First-principles data

oxygen vacancy with incorporated hydrogen near the interface between amorphous Al$_2$O$_3$ and the amorphous InGaZnO$_4$ beneath it, 0.2 Å deep in a-InGaZnO$_4$, measured from interface 1
functional: TASK
remark: one site in one model; a metastable level in HSE06; the glass itself may hold the carrier; the passivant doesn't stay bonded at the defect; its depth differs with its charge; the same calculation in HSE06 missed its lab check
(+2/+1) charge transition level above the a-InGaZnO$_4$ VBM: 0.22 eV

an O vacancy with added N near the interface of amorphous SiO2 on amorphous InGaZnO4 (model 2), 0.5 Å into the amorphous InGaZnO4 from interface 2
functional: r2SCAN
remark: one site in one model; a metastable level in HSE06; the glass itself may hold the carrier; the same calculation in HSE06 missed its lab check
(+1/0) charge transition level above the a-InGaZnO$_4$ VBM: 0.75 eV
(0/-1) charge transition level above the a-InGaZnO$_4$ VBM: 0.57 eV

O interstitial near the amorphous HfO$_2$/amorphous InGaZnO$_4$ interface, 1.8 Å into the amorphous HfO2 from interface 1, bonded to 3 Hf at charge +2, bonded to 1 Ga + 2 Hf + 1 In at charge -2
functional: HSE06
remark: one site in one model; the defect moves or rebonds away from this site; not converged with the cell's size; this method missed its lab check
(+2/0) charge transition level above the a-InGaZnO$_4$ VBM: 1.59 eV
conduction band minimum of amorphous InGaZnO$_4$ minus the (+2/0) charge transition level: 1.03 eV
(+2/0) charge transition level above the a-HfO$_2$ VBM: 1.28 eV
conduction band minimum of amorphous HfO$_2$ minus the (+2/0) charge transition level: 4.27 eV